Relaxed structures from a DFT study of the reaction ZrCp(NMe2)3 → Zr(C5H5)(NMe2)2* + NMe2* (dissociative adsorption) on bare TiN(100)

They can include metastable forms and reference structures, such as a clean host or a free molecule. Learned potentials proposed many of the starting structures, and made any amorphous part.

A slab (C11H23N55Ti52Zr), relaxed in r2SCAN+rVV10 with the first 52 atoms held:
142
Lattice="10.77 0 0 0 10.77 0 0 0 25" pbc="T T F"
N 0 0 6
Ti 2.071 0.414 6
N 4.142 0.828 6
Ti 6.213 1.243 6
N 8.285 1.657 6
Ti 10.356 2.071 6
N 1.657 2.485 6
Ti 3.728 2.9 6
N 5.799 3.314 6
Ti 7.87 3.728 6
N 9.941 4.142 6
Ti 1.243 4.557 6
N 3.314 4.971 6
Ti 5.385 5.385 6
N 7.456 5.799 6
Ti 9.527 6.213 6
N 0.828 6.628 6
Ti 2.9 7.042 6
N 4.971 7.456 6
Ti 7.042 7.87 6
N 9.113 8.285 6
Ti 0.414 8.699 6
N 2.485 9.113 6
Ti 4.557 9.527 6
N 6.628 9.941 6
Ti 8.699 10.356 6
Ti 0 0 8.112
N 2.071 0.414 8.112
Ti 4.142 0.828 8.112
N 6.213 1.243 8.112
Ti 8.285 1.657 8.112
N 10.356 2.071 8.112
Ti 1.657 2.485 8.112
N 3.728 2.9 8.112
Ti 5.799 3.314 8.112
N 7.87 3.728 8.112
Ti 9.941 4.142 8.112
N 1.243 4.557 8.112
Ti 3.314 4.971 8.112
N 5.385 5.385 8.112
Ti 7.456 5.799 8.112
N 9.527 6.213 8.112
Ti 0.828 6.628 8.112
N 2.9 7.042 8.112
Ti 4.971 7.456 8.112
N 7.042 7.87 8.112
Ti 9.113 8.285 8.112
N 0.414 8.699 8.112
Ti 2.485 9.113 8.112
N 4.557 9.527 8.112
Ti 6.628 9.941 8.112
N 8.699 10.356 8.112
Ti 2.067 0.415 10.218
N 4.141 0.827 10.229
Ti 6.215 1.247 10.219
N 8.281 1.666 10.239
Ti 10.35 2.089 10.22
Ti 3.715 2.918 10.215
N 5.797 3.313 10.228
Ti 7.862 3.769 10.233
N 3.32 4.968 10.247
Ti 5.394 5.385 10.233
Ti 9.521 6.204 10.242
Ti 2.89 7.009 10.236
N 4.968 7.451 10.235
Ti 7.053 7.828 10.224
N 9.114 8.281 10.235
Ti 0.421 8.666 10.226
N 2.488 9.104 10.23
Ti 4.558 9.516 10.221
N 6.627 9.931 10.235
Ti 8.692 10.351 10.22
N 10.767 10.765 10.235
N 1.65 2.495 10.26
N 9.946 4.15 10.274
N 7.456 5.798 10.265
N 0.825 6.626 10.258
Ti 1.248 4.582 10.388
Ti 4.153 0.814 12.213
Ti 8.281 1.633 12.227
Ti 5.818 3.302 12.221
Ti 4.966 7.461 12.22
Ti 9.106 8.288 12.224
Ti 2.489 9.134 12.221
Ti 6.618 9.95 12.222
Ti 10.752 10.763 12.218
Ti 1.65 2.416 12.266
N 3.733 2.866 12.296
Ti 9.878 4.142 12.285
N 5.396 5.379 12.31
N 9.515 6.227 12.335
N 0.402 8.73 12.34
N 2.067 0.409 12.405
N 6.208 1.236 12.39
N 10.337 2.053 12.375
N 7.867 3.73 12.417
Ti 3.349 4.926 12.373
Ti 0.852 6.68 12.394
N 2.917 7.053 12.369
N 7.036 7.878 12.356
N 4.559 9.523 12.39
N 8.69 10.355 12.391
N 1.238 4.552 12.482
Ti 7.423 5.843 12.616
H 5.41 3.603 14.552
N 3.563 4.638 14.568
N 7.328 6.039 14.608
N 0.84 6.9 14.622
H 2.572 8.142 14.603
H 3.964 2.568 14.664
Zr 1.392 4.724 14.656
H 7.202 8.136 14.741
H 9.825 8.024 14.755
H 0.816 1.551 14.877
H 5.112 6.006 14.891
H 9.594 6.279 14.872
H 1.041 8.974 14.914
C 4.392 3.517 14.975
H 7.494 3.981 14.998
H 3.499 6.704 14.996
C 1.606 8.051 15.105
H 9.457 3.169 15.157
C 4.089 5.827 15.24
C 10.265 7.089 15.153
C 7.183 7.254 15.382
C 0.763 2.423 15.514
C 7.406 4.929 15.53
C 10.406 3.285 15.658
H 6.241 7.274 15.957
H 4.538 3.51 16.064
H 7.982 7.355 16.134
H 6.523 4.874 16.187
H 8.267 5.027 16.205
H 10.28 7.204 16.247
H 1.792 7.998 16.188
H 4.106 5.706 16.335
C 1.752 2.852 16.424
H 2.715 2.391 16.567
C 10.723 4.234 16.669
H 10.079 5.017 17.033
C 1.26 3.971 17.132
H 1.787 4.524 17.895

A slab (C11H23N55Ti52Zr), relaxed in r2SCAN+rVV10 with the first 52 atoms held:
142
Lattice="10.77 0 0 0 10.77 0 0 0 25" pbc="T T F"
N 0 0 6
Ti 2.071 0.414 6
N 4.142 0.828 6
Ti 6.214 1.243 6
N 8.285 1.657 6
Ti 10.356 2.071 6
N 1.657 2.485 6
Ti 3.728 2.9 6
N 5.799 3.314 6
Ti 7.87 3.728 6
N 9.942 4.142 6
Ti 1.243 4.557 6
N 3.314 4.971 6
Ti 5.385 5.385 6
N 7.456 5.799 6
Ti 9.527 6.214 6
N 0.828 6.628 6
Ti 2.9 7.042 6
N 4.971 7.456 6
Ti 7.042 7.87 6
N 9.113 8.285 6
Ti 0.414 8.699 6
N 2.485 9.113 6
Ti 4.557 9.527 6
N 6.628 9.942 6
Ti 8.699 10.356 6
Ti 0 0 8.112
N 2.071 0.414 8.112
Ti 4.142 0.828 8.112
N 6.214 1.243 8.112
Ti 8.285 1.657 8.112
N 10.356 2.071 8.112
Ti 1.657 2.485 8.112
N 3.728 2.9 8.112
Ti 5.799 3.314 8.112
N 7.87 3.728 8.112
Ti 9.942 4.142 8.112
N 1.243 4.557 8.112
Ti 3.314 4.971 8.112
N 5.385 5.385 8.112
Ti 7.456 5.799 8.112
N 9.527 6.214 8.112
Ti 0.828 6.628 8.112
N 2.9 7.042 8.112
Ti 4.971 7.456 8.112
N 7.042 7.87 8.112
Ti 9.113 8.285 8.112
N 0.414 8.699 8.112
Ti 2.485 9.113 8.112
N 4.557 9.527 8.112
Ti 6.628 9.942 8.112
N 8.699 10.356 8.112
Ti 2.063 0.433 10.216
N 4.138 0.827 10.233
Ti 6.206 1.244 10.216
N 8.291 1.654 10.237
Ti 10.39 2.078 10.227
Ti 3.687 2.892 10.224
N 5.792 3.311 10.234
Ti 7.885 3.738 10.217
Ti 1.234 4.547 10.239
N 3.31 4.967 10.232
Ti 5.386 5.38 10.22
Ti 2.866 7.03 10.22
N 4.967 7.453 10.233
Ti 7.071 7.867 10.217
Ti 0.393 8.68 10.248
N 2.478 9.116 10.237
Ti 4.557 9.526 10.22
N 6.627 9.94 10.228
Ti 8.704 10.335 10.229
N 0 10.765 10.237
N 1.655 2.484 10.262
N 9.943 4.152 10.266
N 7.468 5.801 10.259
N 0.829 6.623 10.254
N 9.113 8.286 10.258
Ti 9.548 6.235 10.393
Ti 0.005 0.009 12.225
Ti 4.145 0.822 12.226
Ti 8.258 1.647 12.214
Ti 5.8 3.296 12.218
Ti 3.327 4.962 12.225
Ti 4.963 7.461 12.212
Ti 2.505 9.118 12.221
Ti 6.603 9.951 12.22
N 2.078 0.392 12.335
Ti 9.954 4.079 12.279
N 1.258 4.546 12.33
Ti 7.395 5.773 12.263
N 2.936 7.048 12.334
N 7.016 7.869 12.32
N 6.206 1.242 12.389
N 10.349 2.067 12.382
N 3.736 2.895 12.358
N 7.857 3.708 12.368
N 5.386 5.378 12.406
Ti 0.886 6.653 12.382
Ti 9.066 8.324 12.402
N 0.423 8.723 12.384
N 4.555 9.523 12.393
N 8.68 10.382 12.36
Ti 1.684 2.471 12.541
N 9.529 6.212 12.484
N 1.774 2.296 14.539
Zr 9.714 6.369 14.638
N 1.148 6.629 14.612
H 10.72 1.283 14.712
H 9.199 3.198 14.736
H 3.018 5.651 14.679
N 8.783 8.387 14.651
H 1.318 8.742 14.704
H 6.961 9.473 14.737
H 1.605 4.558 14.775
H 6.777 7.707 14.797
H 3.646 3.196 14.879
H 2.831 7.856 14.924
H 10.529 9.556 14.869
H 6.994 4.739 15.007
C 1.989 5.53 15.079
C 1.752 7.85 15.149
C 7.408 8.534 15.119
H 9.022 10.425 15.122
H 1.377 0.322 15.189
C 0.928 1.337 15.197
H 3.59 1.47 15.276
C 3.003 2.415 15.286
C 9.533 9.467 15.291
C 9.097 4.058 15.385
C 7.928 4.865 15.538
H 2.098 5.548 16.175
H 1.651 7.92 16.243
H 7.371 8.612 16.214
H 0.756 1.588 16.258
H 2.811 2.642 16.348
C 10.045 4.487 16.344
H 9.623 9.327 16.38
H 0.259 4.064 16.473
C 8.181 5.786 16.585
H 7.488 6.524 16.957
C 9.487 5.555 17.08
H 9.97 6.1 17.878
